rev-vdW-DF2 predicts that the surface reaction CCHO* + O* ⟶ CCO* + OH* on the Ru(10-11) slab (remark: not checked against measurements) has a reaction energy at infinite separation of the adsorbed species of 0.29 eV.

HSE06 on r2SCAN+rVV10 geometries gives a T-phase (P42/nmc) HfO2 (112) film with 8 layers of metal ions and vacuum on both sides (ε∥ = -3% (biaxial), both faces clean, (hkl) in the 3.6 × 3.6 × 5.2 Å setting) (remark: not checked against measurements; it may have no barrier to the lower form; only metastable) a surface energy γ (mean of both faces, relative to the equally strained crystal) of 1.54 J/m2, a relative energy (unstrained monoclinic P21/c bulk taken as zero) of 630.1 meV per cation and an absolute electrostatic potential energy difference between the vacuum regions on either side of the slab of 0.00 eV.